Computed values

With transition-state theory with Eckart tunneling on PW6B95-D3(BJ)//ωB97X-D3(BJ) (ωB97X-V for some structures), we obtain for the gas-phase reaction MoOF4 + B(OH)(OSiH3)2 → Mo(OB(OSiH3)2)(OH)F4 (second reactant: a molecular model of boron's hydroxyl; surface modeled: silica) (remark: not checked against measurements) a log10(k$_∞$/cm³ molecule⁻¹ s⁻¹) at 100 °C of -30.2, a log10(k$_∞$/cm³ molecule⁻¹ s⁻¹) at 200 °C of -27.2, a log10(k$_∞$/cm³ molecule⁻¹ s⁻¹) at 300 °C of -25.1 and a log10(k$_∞$/cm³ molecule⁻¹ s⁻¹) at 400 °C of -23.7.

With transition-state theory with Eckart tunneling on PW6B95-D3(BJ)//ωB97X-D3(BJ), we obtain for the gas-phase ligand exchange MoOCl4 + SiH3N(CH3)2 → MoO(N(CH3)2)Cl3 + SiH3Cl (remark: not checked against measurements) a log10(k$_∞$/cm³ molecule⁻¹ s⁻¹) at 100 °C of -18.4, a log10(k$_∞$/cm³ molecule⁻¹ s⁻¹) at 200 °C of -18.0, a log10(k$_∞$/cm³ molecule⁻¹ s⁻¹) at 300 °C of -17.7 and a log10(k$_∞$/cm³ molecule⁻¹ s⁻¹) at 400 °C of -17.4.

Calculations on the gas-phase formation of Nb(NH$_2$NH)F$_4$ and HF from NbF$_5$ and N$_2$H$_4$ by protonolysis with transition-state theory with Eckart tunneling on ωB97M-V//ωB97X-D3(BJ) (remark: this method missed its lab check on rates; the pair may be trapped as a complex) yield a log10(k$_∞$/cm³ molecule⁻¹ s⁻¹) at 100 °C of -17.3, a log10(k$_∞$/cm³ molecule⁻¹ s⁻¹) at 200 °C of -16.8, a log10(k$_∞$/cm³ molecule⁻¹ s⁻¹) at 300 °C of -16.4 and a log10(k$_∞$/cm³ molecule⁻¹ s⁻¹) at 400 °C of -16.1.

With transition-state theory with Eckart tunneling on PBE0-D3(BJ)//ωB97X-D3(BJ), we obtain for the ligand-exchange pathway from Sn(CH$_3$)$_4$ + AlH$_3$ to SnH(CH$_3$)$_3$ + AlH$_2$(CH$_3$) in the gas phase (remark: not checked against measurements) a log10(k$_∞$/cm³ molecule⁻¹ s⁻¹) at 100 °C of -15.4, a log10(k$_∞$/cm³ molecule⁻¹ s⁻¹) at 200 °C of -15.0, a log10(k$_∞$/cm³ molecule⁻¹ s⁻¹) at 300 °C of -14.6 and a log10(k$_∞$/cm³ molecule⁻¹ s⁻¹) at 400 °C of -14.4.

With transition-state theory with Eckart tunneling on r2SCAN-D4//ωB97X-D3(BJ), we obtain for the gas-phase reaction HfCpCl3 + SiF(OH)(OSiH3)2 → Hf(OSiF(OSiH3)2)Cl3 + CpH (second reactant: a molecular model of a silanol beside a fluoride; surface modeled: silica) (remark: not checked against measurements; another of the model's groups binds in the highest saddle, which may lie too low) a log10(k$_∞$/cm³ molecule⁻¹ s⁻¹) at 100 °C of -23.9, a log10(k$_∞$/cm³ molecule⁻¹ s⁻¹) at 200 °C of -22.7, a log10(k$_∞$/cm³ molecule⁻¹ s⁻¹) at 300 °C of -21.9 and a log10(k$_∞$/cm³ molecule⁻¹ s⁻¹) at 400 °C of -21.3.

Calculations on the gas-phase oxidative addition Rh(EtCp)(CO) + NH3 → RhH(EtCp)(NH2)(CO) with transition-state theory with Eckart tunneling on PW6B95-D3(BJ)//ωB97X-D3(BJ) (remark: the same calculation in ωB97M-V missed its lab check on rates; may be far slower at low pressure; the pair may be trapped as a complex) yield a log10(k$_∞$/cm³ molecule⁻¹ s⁻¹) at 100 °C of -15.7, a log10(k$_∞$/cm³ molecule⁻¹ s⁻¹) at 200 °C of -15.4, a log10(k$_∞$/cm³ molecule⁻¹ s⁻¹) at 300 °C of -15.1 and a log10(k$_∞$/cm³ molecule⁻¹ s⁻¹) at 400 °C of -14.9.

Calculations on the gas-phase formation of SiBr$_3$OCH$_3$ and HBr from SiBr$_4$ and CH$_3$OH by protonolysis with transition-state theory with Eckart tunneling on ωB97M-V//ωB97X-D3(BJ) (remark: this method missed its lab check on rates) yield a log10(k$_∞$/cm³ molecule⁻¹ s⁻¹) at 100 °C of -22.5, a log10(k$_∞$/cm³ molecule⁻¹ s⁻¹) at 200 °C of -20.7, a log10(k$_∞$/cm³ molecule⁻¹ s⁻¹) at 300 °C of -19.5 and a log10(k$_∞$/cm³ molecule⁻¹ s⁻¹) at 400 °C of -18.7.

With transition-state theory with Eckart tunneling on r2SCAN-D4//ωB97X-D3(BJ), we obtain for the gas-phase formation of Al(NH$_2$NH)(CH$_3$)$_2$ and H$_2$ from AlH(CH$_3$)$_2$ and N$_2$H$_4$ by protonolysis (remark: the same calculation in ωB97M-V missed its lab check on rates) a log10(k$_∞$/cm³ molecule⁻¹ s⁻¹) at 100 °C of -11.7, a log10(k$_∞$/cm³ molecule⁻¹ s⁻¹) at 200 °C of -12.2, a log10(k$_∞$/cm³ molecule⁻¹ s⁻¹) at 300 °C of -12.4 and a log10(k$_∞$/cm³ molecule⁻¹ s⁻¹) at 400 °C of -12.6.

Calculations on the gas-phase oxidative addition Ru(chd)(CO)2 + H2O → RuH(chd)(OH)(CO)2 (chd: 1,3-cyclohexadiene) with transition-state theory with Eckart tunneling on r2SCAN-D4//ωB97X-D3(BJ) (remark: the same calculation in ωB97M-V missed its lab check on rates; part of the path wasn't followed, so the barrier may be higher; may be far slower at low pressure) yield a log10(k$_∞$/cm³ molecule⁻¹ s⁻¹) at 100 °C of -26.1, a log10(k$_∞$/cm³ molecule⁻¹ s⁻¹) at 200 °C of -23.5, a log10(k$_∞$/cm³ molecule⁻¹ s⁻¹) at 300 °C of -21.8 and a log10(k$_∞$/cm³ molecule⁻¹ s⁻¹) at 400 °C of -20.5.

With transition-state theory with Eckart tunneling on ωB97M-V//ωB97X-D3(BJ), we obtain for the gas-phase abstraction Ir(MeCp)(chd) + H → Ir(cyclo[C(CH2)CHCHCHCH])(chd) + H2 (chd: 1,3-cyclohexadiene) (remark: not checked against measurements) a log10(k$_∞$/cm³ molecule⁻¹ s⁻¹) at 100 °C of -15.2, a log10(k$_∞$/cm³ molecule⁻¹ s⁻¹) at 200 °C of -14.4, a log10(k$_∞$/cm³ molecule⁻¹ s⁻¹) at 300 °C of -13.8 and a log10(k$_∞$/cm³ molecule⁻¹ s⁻¹) at 400 °C of -13.3.

Calculations on the gas-phase ligand exchange SiH2Cl2 + SiH2Cl2 → SiHCl3 + SiH3Cl with transition-state theory with Eckart tunneling on CCSD(T)//ωB97X-D3(BJ) (remark: not checked against measurements) yield a log10(k$_∞$/cm³ molecule⁻¹ s⁻¹) at 100 °C of -40.3, a log10(k$_∞$/cm³ molecule⁻¹ s⁻¹) at 200 °C of -34.8, a log10(k$_∞$/cm³ molecule⁻¹ s⁻¹) at 300 °C of -31.2 and a log10(k$_∞$/cm³ molecule⁻¹ s⁻¹) at 400 °C of -28.7.

Calculations on the protolysis reaction Zn(C$_2$H$_5$)$_2$(g) + HN(CH$_3$)$_2$(g) → Zn(N(CH$_3$)$_2$)(C$_2$H$_5$)(g) + C$_2$H$_6$(g) with transition-state theory with Eckart tunneling on r2SCAN-D4//ωB97X-D3(BJ) (remark: the same calculation in ωB97M-V missed its lab check on rates) yield a log10(k$_∞$/cm³ molecule⁻¹ s⁻¹) at 100 °C of -24.4, a log10(k$_∞$/cm³ molecule⁻¹ s⁻¹) at 200 °C of -22.5, a log10(k$_∞$/cm³ molecule⁻¹ s⁻¹) at 300 °C of -21.2 and a log10(k$_∞$/cm³ molecule⁻¹ s⁻¹) at 400 °C of -20.2.

With transition-state theory with Eckart tunneling on PW6B95-D3(BJ)//ωB97X-D3(BJ), we obtain for the gas-phase silylation Rh(acac)3 + SiH4 → Rh(SiH3)(acac)2 + Hacac (Hacac: acetylacetone (enol), acac: acetylacetonate) (remark: not checked against measurements; part of the path wasn't followed, so the barrier may be higher) a log10(k$_∞$/cm³ molecule⁻¹ s⁻¹) at 100 °C of -29.3, a log10(k$_∞$/cm³ molecule⁻¹ s⁻¹) at 200 °C of -25.8, a log10(k$_∞$/cm³ molecule⁻¹ s⁻¹) at 300 °C of -23.4 and a log10(k$_∞$/cm³ molecule⁻¹ s⁻¹) at 400 °C of -21.8.

With transition-state theory with Eckart tunneling on PW6B95-D3(BJ)//ωB97X-D3(BJ), we obtain for the gas-phase reaction MoH2Cp2 + cyclo[OSiH2OSiH2] → MoH(OSiH2OSiH3)Cp2 (second reactant: a molecular model of a siloxane ring of two Si; surface modeled: silica) (remark: not checked against measurements) a log10(k$_∞$/cm³ molecule⁻¹ s⁻¹) at 100 °C of -33.5, a log10(k$_∞$/cm³ molecule⁻¹ s⁻¹) at 200 °C of -29.4, a log10(k$_∞$/cm³ molecule⁻¹ s⁻¹) at 300 °C of -26.7 and a log10(k$_∞$/cm³ molecule⁻¹ s⁻¹) at 400 °C of -24.8.

With transition-state theory with Eckart tunneling on PW6B95-D3(BJ)//ωB97X-D3(BJ), we obtain for the gas-phase oxidative addition IrCl3 + HCl → IrHCl4 (remark: the same calculation in ωB97M-V missed its lab check on rates; may be far slower at low pressure; strong spin-orbit coupling is left out) a log10(k$_∞$/cm³ molecule⁻¹ s⁻¹) at 100 °C of -13.5, a log10(k$_∞$/cm³ molecule⁻¹ s⁻¹) at 200 °C of -13.4, a log10(k$_∞$/cm³ molecule⁻¹ s⁻¹) at 300 °C of -13.4 and a log10(k$_∞$/cm³ molecule⁻¹ s⁻¹) at 400 °C of -13.3.

Calculations on the gas-phase protolysis Mo(CH2CHCH2)Cp(CO)2 + HCl → Mo(CH2CHCH2)Cl(CO)2 + CpH with transition-state theory with Eckart tunneling on PW6B95-D3(BJ)//ωB97X-D3(BJ) (remark: the same calculation in ωB97M-V missed its lab check on rates) yield a log10(k$_∞$/cm³ molecule⁻¹ s⁻¹) at 100 °C of -30.3, a log10(k$_∞$/cm³ molecule⁻¹ s⁻¹) at 200 °C of -26.7, a log10(k$_∞$/cm³ molecule⁻¹ s⁻¹) at 300 °C of -24.3 and a log10(k$_∞$/cm³ molecule⁻¹ s⁻¹) at 400 °C of -22.6.

Calculations on the gas-phase protolysis Ir(MeCp)(cod) + HCOOH → Ir(HCOO)(cod) + MeCpH (MeCpH: 1-methylcyclopentadiene, cod: 1,5-cyclooctadiene) with transition-state theory with Eckart tunneling on PBE0-D3(BJ)//ωB97X-D3(BJ) (remark: the same calculation in ωB97M-V missed its lab check on rates; part of the path wasn't followed, so the barrier may be higher) yield a log10(k$_∞$/cm³ molecule⁻¹ s⁻¹) at 100 °C of -29.3, a log10(k$_∞$/cm³ molecule⁻¹ s⁻¹) at 200 °C of -26.3, a log10(k$_∞$/cm³ molecule⁻¹ s⁻¹) at 300 °C of -24.4 and a log10(k$_∞$/cm³ molecule⁻¹ s⁻¹) at 400 °C of -23.0.

Calculations on the gas-phase reaction Zr(N(CH3)2)4 + HOSiH2OSiH2OH → Zr(OSiH2OSiH2OH)(N(CH3)2)3 + HN(CH3)2 (path: proton relay through the neighboring OH; second reactant: a molecular model of a pair of neighbouring silanols; surface modeled: silica) with transition-state theory with Eckart tunneling on ωB97M-V//ωB97X-D3(BJ) (remark: not checked against measurements; the direct proton transfer may be lower; overstated, as the saddle lies below the reactants) yield a log10(k$_∞$/cm³ molecule⁻¹ s⁻¹) at 100 °C of -9.7, a log10(k$_∞$/cm³ molecule⁻¹ s⁻¹) at 200 °C of -10.7, a log10(k$_∞$/cm³ molecule⁻¹ s⁻¹) at 300 °C of -11.8 and a log10(k$_∞$/cm³ molecule⁻¹ s⁻¹) at 400 °C of -12.6.

With transition-state theory with Eckart tunneling on r2SCAN-D4//ωB97X-D3(BJ), we obtain for the gas-phase protolysis Ru(C2H5)Cp(CO)2 + CH3OH → Ru(C2H5)(CH3O)(CO)2 + CpH (remark: the same calculation in ωB97M-V missed its lab check on rates; part of the path wasn't followed, so the barrier may be higher) a log10(k$_∞$/cm³ molecule⁻¹ s⁻¹) at 100 °C of -29.6, a log10(k$_∞$/cm³ molecule⁻¹ s⁻¹) at 200 °C of -26.4, a log10(k$_∞$/cm³ molecule⁻¹ s⁻¹) at 300 °C of -24.4 and a log10(k$_∞$/cm³ molecule⁻¹ s⁻¹) at 400 °C of -22.9.

Calculations on the gas-phase formation of Zn(C$_2$H$_5$)I and C$_2$H$_6$ from Zn(C$_2$H$_5$)$_2$ and HI by protonolysis with transition-state theory with Eckart tunneling on PW6B95-D3(BJ)//ωB97X-D3(BJ) (remark: the same calculation in ωB97M-V missed its lab check on rates) yield a log10(k$_∞$/cm³ molecule⁻¹ s⁻¹) at 100 °C of -15.5, a log10(k$_∞$/cm³ molecule⁻¹ s⁻¹) at 200 °C of -15.0, a log10(k$_∞$/cm³ molecule⁻¹ s⁻¹) at 300 °C of -14.7 and a log10(k$_∞$/cm³ molecule⁻¹ s⁻¹) at 400 °C of -14.4.

With transition-state theory with Eckart tunneling on PBE0-D3(BJ)//ωB97X-D3(BJ), we obtain for the gas-phase reaction between MoO$_2$I$_2$ and SiCl$_2$ yielding the insertion product MoO$_2$(SiCl$_2$I)I (remark: the same calculation in ωB97M-V missed its lab check on rates; a lower saddle may exist; overstated, as the saddle lies below the reactants; may be far slower at low pressure) a log10(k$_∞$/cm³ molecule⁻¹ s⁻¹) at 100 °C of -9.6, a log10(k$_∞$/cm³ molecule⁻¹ s⁻¹) at 200 °C of -9.6, a log10(k$_∞$/cm³ molecule⁻¹ s⁻¹) at 300 °C of -9.5 and a log10(k$_∞$/cm³ molecule⁻¹ s⁻¹) at 400 °C of -9.6.

With transition-state theory with Eckart tunneling on PBE0-D3(BJ)//ωB97X-D3(BJ), we obtain for Ru(dmbd)(CO)$_2$(g) + H$_2$O(g) → RuH(dmbd)(OH)(CO)$_2$(g) (oxidative addition) (dmbd: 2,3-dimethylbutadiene) (remark: the same calculation in ωB97M-V missed its lab check on rates; part of the path wasn't followed, so the barrier may be higher; may be far slower at low pressure) a log10(k$_∞$/cm³ molecule⁻¹ s⁻¹) at 100 °C of -27.8, a log10(k$_∞$/cm³ molecule⁻¹ s⁻¹) at 200 °C of -24.9, a log10(k$_∞$/cm³ molecule⁻¹ s⁻¹) at 300 °C of -22.9 and a log10(k$_∞$/cm³ molecule⁻¹ s⁻¹) at 400 °C of -21.5.

Calculations on the gas-phase ligand exchange RuCp2 + AlH3 → RuHCp + AlH2Cp with transition-state theory with Eckart tunneling on PBE0-D3(BJ)//ωB97X-D3(BJ) (remark: not checked against measurements; in ωB97M-V at 300 °C it's limited by the products' separation, so only an upper bound; one step's saddle wasn't found in DFT) yield a log10(k$_∞$/cm³ molecule⁻¹ s⁻¹) at 100 °C of -43.9, a log10(k$_∞$/cm³ molecule⁻¹ s⁻¹) at 200 °C of -35.8, a log10(k$_∞$/cm³ molecule⁻¹ s⁻¹) at 300 °C of -30.5 and a log10(k$_∞$/cm³ molecule⁻¹ s⁻¹) at 400 °C of -26.7.

With transition-state theory with Eckart tunneling on r2SCAN-D4//ωB97X-D3(BJ), we obtain for the gas-phase ligand exchange MoCp2Cl2 + AlH3 → MoHCp2Cl + AlH2Cl (remark: not checked against measurements; overstated, as the saddle lies below the reactants) a log10(k$_∞$/cm³ molecule⁻¹ s⁻¹) at 100 °C of -13.9, a log10(k$_∞$/cm³ molecule⁻¹ s⁻¹) at 200 °C of -14.0, a log10(k$_∞$/cm³ molecule⁻¹ s⁻¹) at 300 °C of -14.1 and a log10(k$_∞$/cm³ molecule⁻¹ s⁻¹) at 400 °C of -14.1.

With transition-state theory with Eckart tunneling on PW6B95-D3(BJ)//ωB97X-D3(BJ) (ωB97X-V for some structures), we obtain for the ligand-exchange pathway from MoF$_6$ + AlI$_3$ to MoF$_5$I + AlFI$_2$ in the gas phase (remark: not checked against measurements; overstated, as the saddle lies below the reactants) a log10(k$_∞$/cm³ molecule⁻¹ s⁻¹) at 100 °C of -12.7, a log10(k$_∞$/cm³ molecule⁻¹ s⁻¹) at 200 °C of -13.1, a log10(k$_∞$/cm³ molecule⁻¹ s⁻¹) at 300 °C of -13.4 and a log10(k$_∞$/cm³ molecule⁻¹ s⁻¹) at 400 °C of -13.6.

With transition-state theory with Eckart tunneling on PBE0-D3(BJ)//ωB97X-D3(BJ), we obtain for the ligand-exchange pathway from MoO$_2$Br$_2$ + SiH$_2$I$_2$ to MoO$_2$BrI + SiH$_2$BrI in the gas phase (remark: not checked against measurements) a log10(k$_∞$/cm³ molecule⁻¹ s⁻¹) at 100 °C of -27.7, a log10(k$_∞$/cm³ molecule⁻¹ s⁻¹) at 200 °C of -25.1, a log10(k$_∞$/cm³ molecule⁻¹ s⁻¹) at 300 °C of -23.4 and a log10(k$_∞$/cm³ molecule⁻¹ s⁻¹) at 400 °C of -22.2.

With transition-state theory with Eckart tunneling on r2SCAN-D4//ωB97X-D3(BJ), we obtain for the gas-phase formation of SiCl$_3$OCH(CH$_3$)$_2$ and HCl from SiCl$_4$ and CH$_3$CH(CH$_3$)OH by protonolysis (remark: the same calculation in ωB97M-V missed its lab check on rates; part of the path wasn't followed, so the barrier may be higher) a log10(k$_∞$/cm³ molecule⁻¹ s⁻¹) at 100 °C of -22.2, a log10(k$_∞$/cm³ molecule⁻¹ s⁻¹) at 200 °C of -20.7, a log10(k$_∞$/cm³ molecule⁻¹ s⁻¹) at 300 °C of -19.7 and a log10(k$_∞$/cm³ molecule⁻¹ s⁻¹) at 400 °C of -19.0.

With transition-state theory with Eckart tunneling on PW6B95-D3(BJ)//ωB97X-D3(BJ), we obtain for the gas-phase reaction MoO2Br2 + cyclo[NHSiH2NHSiH2] → MoO(cyclo[NSiH2NHSiH2])(OH)Br2 (second reactant: a molecular model of a silazane ring of two Si; surface modeled: silicon nitride) (remark: not checked against measurements; a structure keeps a stray imaginary mode) a log10(k$_∞$/cm³ molecule⁻¹ s⁻¹) at 100 °C of -28.1, a log10(k$_∞$/cm³ molecule⁻¹ s⁻¹) at 200 °C of -25.5, a log10(k$_∞$/cm³ molecule⁻¹ s⁻¹) at 300 °C of -23.8 and a log10(k$_∞$/cm³ molecule⁻¹ s⁻¹) at 400 °C of -22.5.

With transition-state theory with Eckart tunneling on r2SCAN-D4//ωB97X-D3(BJ), we obtain for the gas-phase protolysis Ni(CH2CHCH2)Cp + HCl → NiCpCl + CH3CHCH2 (remark: the same calculation in ωB97M-V missed its lab check on rates; needs a change of spin, so may be far slower) a log10 of the high-pressure-limit rate constant (cm³ molecule⁻¹ s⁻¹) for the triplet pathway at 100 °C of -25.7, a log10 of the high-pressure-limit rate constant (cm³ molecule⁻¹ s⁻¹) for the triplet pathway at 200 °C of -22.7, a log10 of the high-pressure-limit rate constant (cm³ molecule⁻¹ s⁻¹) for the triplet pathway at 300 °C of -20.7 and a log10 of the high-pressure-limit rate constant (cm³ molecule⁻¹ s⁻¹) for the triplet pathway at 400 °C of -19.3.

Calculations on the gas-phase reaction C6H5NH2 + cyclo[NHSiH2NHSiH2] → C6H5NHSiH2NHSiH2NH2 (second reactant: a molecular model of a silazane ring of two Si; surface modeled: silicon nitride) with transition-state theory with Eckart tunneling on r2SCAN-D4//ωB97X-D3(BJ) (remark: not checked against measurements; a structure keeps a stray imaginary mode) yield a log10(k$_∞$/cm³ molecule⁻¹ s⁻¹) at 100 °C of -23.1, a log10(k$_∞$/cm³ molecule⁻¹ s⁻¹) at 200 °C of -21.6, a log10(k$_∞$/cm³ molecule⁻¹ s⁻¹) at 300 °C of -20.5 and a log10(k$_∞$/cm³ molecule⁻¹ s⁻¹) at 400 °C of -19.8.

Calculations on the gas-phase abstraction Ni(tmeda)Cl2 + SiH3 → Ni(tmeda)Cl + SiH3Cl (tmeda: tetramethylethylenediamine) with transition-state theory with Eckart tunneling on r2SCAN-D4//ωB97X-D3(BJ) (ωB97X-V for some structures) (remark: not checked against measurements; in ωB97M-V at 300 °C it's limited by collisions, so only an upper bound; overstated, as the saddle lies below the reactants) yield a log10(k$_∞$/cm³ molecule⁻¹ s⁻¹) at 100 °C of -9.4, a log10(k$_∞$/cm³ molecule⁻¹ s⁻¹) at 200 °C of -9.3, a log10(k$_∞$/cm³ molecule⁻¹ s⁻¹) at 300 °C of -9.3 and a log10(k$_∞$/cm³ molecule⁻¹ s⁻¹) at 400 °C of -9.3.

With transition-state theory with Eckart tunneling on ωB97M-V//ωB97X-D3(BJ), we obtain for Ti(N(CH$_3$)$_2$)4 + Si$_2$H$_6$ → Ti(N(CH$_3$)$_2$)3(SiH$_3$) + SiH$_3$N(CH$_3$)$_2$ (silylation, gas phase) (remark: not checked against measurements; part of the path wasn't followed, so the barrier may be higher) a log10(k$_∞$/cm³ molecule⁻¹ s⁻¹) at 100 °C of -29.0, a log10(k$_∞$/cm³ molecule⁻¹ s⁻¹) at 200 °C of -26.4, a log10(k$_∞$/cm³ molecule⁻¹ s⁻¹) at 300 °C of -24.6 and a log10(k$_∞$/cm³ molecule⁻¹ s⁻¹) at 400 °C of -23.3.